Formula	Symmetry	Theory	Magnetization M [μB per atom]
Zn4S3	P-43m	DFT (r2SCAN)	0.00
ZnIrLaAs2	P4/nmm	DFT (r2SCAN)	0.00
Al8Cr4Th	I4/mmm	DFT (LDA)	0.00
CuBi2TlS4	R3m	DFT (r2SCAN)	0.00
NbP2	C2/m	DFT (r2SCAN)	0.00
Hf2GeO6	I4_1/a	DFT (r2SCAN)	0.00
Hf2PdTe2	I4/mmm	DFT (r2SCAN)	0.00
ScLiCs2Br6	P-3m1	r²SCAN+rVV10	0.00